First-principles data

compound	system	method	remark	result
amorphous SiO<sub>2</sub> with 4.1×10¹⁴ OH/cm²	reaction [C11H19O2]* + RuO4 → [C11H19O2]O2RuO2* at a full inhibitor layer of 2,2,6,6-tetramethyl-3,5-heptanedione (enol) (bound by Hthd + OH* → C11H19O2* + H2O; 1.4 per nm²), 1.45 nm² supercell, gas pressure 10 Pa	transition-state theory on optB88-vdW//r2SCAN+rVV10	not checked against measurements; one patch of a glass that a learned potential made; the reference layer relaxed to a lower form; the slab has a lower form; with estimated vibrations	Arrhenius activation energy of the reaction from the adsorbed state (250 °C) 0.55 eV; log10 of the rate constant of the reaction from the adsorbed state in s⁻¹ (250 °C) 6.4; log10 of the reverse rate constant in s⁻¹ (250 °C) 2.4; log10 of the forward rate per site in s⁻¹, ignoring the reverse reaction (250 °C) -0.7
amorphous Al<sub>2</sub>O<sub>3</sub> with 7.2×10¹⁴ OH/cm²	reaction W(CO)6 → W(CO)5* + CO at a full inhibitor layer of (dimethylamino)trimethylsilane (bound by SiMe3(NMe2) + H* → SiC3H9* + C2H7N; 2.7 per nm²), less one molecule per cell,, 1.11 nm² supercell, gas pressure 10 Pa	transition-state theory on ωB97M-V//r2SCAN+rVV10	not checked against measurements; one patch of a glass that a learned potential made; the slab has a lower form; with estimated vibrations	Arrhenius activation energy of the reaction from the adsorbed state (250 °C) 1.46 eV; log10 of the rate constant of the reaction from the adsorbed state in s⁻¹ (250 °C) -2.9; log10 of the reverse rate constant in s⁻¹ (250 °C) 1.4; log10 of the rate constant of desorption of the gaseous product in s⁻¹ (250 °C) 13.0; log10 of the reaction probability per collision (250 °C) -13.2
clean Mo(110) surface	reaction Mo(PhEt)2 → C16H19Mo* + H* (by C-H scission; Mo(PhEt)2 = bis(ethylbenzene)molybdenum) at a full inhibitor layer of pyridine (bound by pyridine → C5H4N* + ½ H2; 4.6 per nm²), 1.54 nm² supercell, gas pressure 10 Pa	transition-state theory on rev-vdW-DF2//r2SCAN+rVV10	not checked against measurements; with estimated vibrations	Arrhenius activation energy of the reaction from the adsorbed state (250 °C) 1.65 eV; log10 of the rate constant of the reaction from the adsorbed state in s⁻¹ (250 °C) -3.5; log10 of the reverse rate constant in s⁻¹ (250 °C) 8.3
amorphous TiO<sub>2</sub> with 4.1×10¹⁴ OH/cm²	reaction [C4H9S]* + MoCl5 → Cl* + [C4H9S]MoCl4 at a full inhibitor layer of butanethiol (bound by BuSH + OH* → C4H9S* + H2O; 2.7 per nm²), less one molecule per cell,, 1.46 nm² supercell, gas pressure 10 Pa	transition-state theory on optB88-vdW//r2SCAN+rVV10	not checked against measurements; from a constrained structure, not a true saddle; one patch of a glass that a learned potential made; the products lie above the transition state; with estimated vibrations	Arrhenius activation energy of the reaction from the adsorbed state (400 °C) 0.42 eV; log10 of the rate constant of the reaction from the adsorbed state in s⁻¹ (400 °C) 10.1; log10 of the reaction probability per collision (400 °C) 0.0
clean W(110) surface	reaction HfCl4 → HfCl3* + Cl* at a full inhibitor layer of acetylacetone (enol) (bound by Hacac → C5H7O2* + ½ H2; 2.7 per nm²), 1.48 nm² supercell, gas pressure 10 Pa	transition-state theory on r2SCAN+rVV10	not checked against measurements; from a constrained structure, not a true saddle; the top may be a constrained point on the way into the layer; with estimated vibrations	Arrhenius activation energy of the reaction from the adsorbed state (250 °C) 0.70 eV; log10 of the prefactor of the reaction from the adsorbed state in s⁻¹ (250 °C) 11.8; log10 of the rate constant of the reaction from the adsorbed state in s⁻¹ (250 °C) 5.1; log10 of the reverse rate constant in s⁻¹ (250 °C) 8.0; log10 of the forward rate per site in s⁻¹, ignoring the reverse reaction (250 °C) -4.5
bare Ru(0001)	reaction HfCl4 → HfCl3* + Cl* at a full inhibitor layer of diethyl disulfide (bound by Et2S2 → 2 C2H5S*; 2.5 per nm²), less one molecule per cell,, 1.57 nm² cell, gas at 10 Pa	transition-state theory on r2SCAN+rVV10	not checked against measurements; from a constrained structure, not a true saddle; the inhibitors move aside, over an unknown barrier; with estimated vibrations	Arrhenius activation energy of the reaction from the adsorbed state (250 °C) 0.32 eV; log10 of the prefactor of the reaction from the adsorbed state in s⁻¹ (250 °C) 13.1; log10 of the rate constant of the reaction from the adsorbed state in s⁻¹ (250 °C) 10.0; log10 of the reverse rate constant in s⁻¹ (250 °C) 11.1; log10 of the forward rate per site in s⁻¹, ignoring the reverse reaction (250 °C) 4.1
clean Cu(111) surface	reaction [C4H9S]* + MoO2Cl2 → Cl* + [C4H9S]MoO2Cl at a full inhibitor layer of butanethiol (bound by BuSH → C4H9S* + ½ H2; 6.1 per nm²), 1.48 nm² supercell, gas pressure 10 Pa	transition-state theory on rev-vdW-DF2//r2SCAN+rVV10	not checked against measurements; a lower path may exist; from a constrained structure, not a true saddle; with estimated vibrations	Arrhenius activation energy of the reaction from the adsorbed state (400 °C) 2.28 eV; log10 of the rate constant of the reaction from the adsorbed state in s⁻¹ (400 °C) -4.9; log10 of the reaction probability per collision (400 °C) -18.6
β-Si3N4(0001) with 6.0 OH and 6.0 NH per nm², carrying the product of O-H* + MoF6 → O-MoF5* + HF	reaction MoF5* + H2 → MoHF4* + HF, 1.50 nm² supercell, gas pressure 10 Pa	transition-state theory on HSE06-D3(BJ)//r2SCAN+rVV10	not checked against measurements; the slab has a lower form	Arrhenius activation energy of the reaction from the adsorbed state (250 °C) 1.44 eV; log10 of the rate constant of the reaction from the adsorbed state in s⁻¹ (250 °C) -4.0; log10 of the reverse rate constant in s⁻¹ (250 °C) 4.4; Arrhenius activation energy of desorption of the gaseous product (250 °C) 0.43 eV; log10 of the rate constant of desorption of the gaseous product in s⁻¹ (250 °C) 11.8; log10 of the reaction probability per collision (250 °C) -16.9
AlN(0001) with three NH<sub>2</sub> and one NH<sub>3</sub> per four surface Al atoms	reaction N-H* + HfCp2Me2 → N-Hf(C5H5)2Me* + CH4 (HfCp2Me2 = bis(cyclopentadienyl)dimethylhafnium), 1.00 nm² supercell, gas pressure 10 Pa	transition-state theory on rev-vdW-DF2//r2SCAN+rVV10	this method missed its lab check on sticking probabilities; a higher saddle may lie on the way; an approximate top, which may be no true saddle; the polar slab has an unscreened field; the saddle may be that of another motion; with estimated vibrations	Arrhenius activation energy of the reaction from the adsorbed state (250 °C) 2.17 eV; log10 of the rate constant of the reaction from the adsorbed state in s⁻¹ (250 °C) -8.9; log10 of the reverse rate constant in s⁻¹ (250 °C) -4.6; log10 of the reaction probability per collision (250 °C) -21.6
amorphous HfO<sub>2</sub> with 6.7×10¹⁴ OH/cm²	reaction [C6H6N]* + Hf(MeCp)2Me2 → Me* + [C6H6N]Hf(MeCp)2Me (Hf(MeCp)2Me2 = dimethylbis(methylcyclopentadienyl)hafnium) at a full inhibitor layer of aniline (bound by aniline + OH* → C6H6N* + H2O; 4.2 per nm²), 1.19 nm² supercell, gas pressure 10 Pa	transition-state theory on rev-vdW-DF2//r2SCAN+rVV10	not checked against measurements; a higher saddle may lie on the way; crowded by its periodic images; from a constrained structure, not a true saddle; one patch of a glass that a learned potential made; with estimated vibrations	Arrhenius activation energy of the reaction from the adsorbed state (250 °C) 2.35 eV; log10 of the rate constant of the reaction from the adsorbed state in s⁻¹ (250 °C) -11.3
clean (100) surface of TiN	reaction [C4H9S]* + ZrCl4 → Cl* + [C4H9S]ZrCl3 at a full inhibitor layer of butanethiol (bound by BuSH → C4H9S* + ½ H2; 5.6 per nm²), 1.78 nm² supercell, gas pressure 10 Pa	transition-state theory on rev-vdW-DF2//r2SCAN+rVV10	not checked against measurements; from a constrained structure, not a true saddle; the reference layer relaxed to a lower form; the top may be a constrained point on the way into the layer; with estimated vibrations	Arrhenius activation energy of the reaction from the adsorbed state (250 °C) 2.93 eV; log10 of the rate constant of the reaction from the adsorbed state in s⁻¹ (250 °C) -16.1; log10 of the reaction probability per collision (250 °C) -30.7
W native oxide, modeled as a-WO<sub>3</sub> with 4.1 OH/nm²	reaction Hf(NMe2)4 → HfC8H24N4(H2)* (in which the surface's O-H bond parts, with what it took from the surface in brackets; Hf(NMe2)4 = tetrakis(dimethylamido)hafnium) at a full inhibitor layer of (dimethylamino)trimethylsilane (bound by SiMe3(NMe2) + H* → SiC3H9* + C2H7N; 2.7 per nm²), less one molecule per cell,, 1.46 nm² supercell, gas pressure 10 Pa	transition-state theory on r2SCAN+rVV10	not checked against measurements; an unconfirmed saddle; one patch of a glass that a learned potential made; with estimated vibrations	Arrhenius activation energy of the reaction from the adsorbed state (250 °C) 0.95 eV; log10 of the prefactor of the reaction from the adsorbed state in s⁻¹ (250 °C) 9.6; log10 of the rate constant of the reaction from the adsorbed state in s⁻¹ (250 °C) 0.4; log10 of the reverse rate constant in s⁻¹ (250 °C) 4.7; log10 of the forward rate per site in s⁻¹, ignoring the reverse reaction (250 °C) -8.3
amorphous Ta2O5 with 4.7 OH per nm²	reaction [C2H5O]* + MoO2Cl2 → Cl* + [C2H5O]MoO2Cl at a full inhibitor layer of ethanol (bound by EtOH + OH* → C2H5O* + H2O; 4.7 per nm²), 1.27 nm² cell, gas at 10 Pa	transition-state theory on r2SCAN+rVV10	not checked against measurements; from a constrained structure, not a true saddle; one patch of a glass that a learned potential made; the products lie above the transition state; the slab has a lower form; with estimated vibrations	Arrhenius activation energy of the reaction from the adsorbed state (400 °C) 0.34 eV; log10 of the prefactor of the reaction from the adsorbed state in s⁻¹ (400 °C) 13.2; log10 of the rate constant of the reaction from the adsorbed state in s⁻¹ (400 °C) 10.7; log10 of the reaction probability per collision (400 °C) -1.7